Simulation summary

- Cs2ZrF6 (No. 164): DFT (r2SCAN) ΔEf -3.69 eV per atom
- Na2Mn3O6 (No. 12): r2SCAN+U (remark: the magnetic order is undecided) total magnetic moment per atom 0.00 μ_B/atom
- Sr2NiSeO6 (No. 225): DFT (r2SCAN) total magnetic moment per atom 0.00 μ_B/atom
- Hf2B2C (No. 166): DFT (PBE) calculated density 11.77 g/cc, formation energy ΔEcp relative to the most competing phases 27 meV atom⁻¹, cohesive energy of the solid 7.58 eV per atom, DOS at EF 0.09 per eV per atom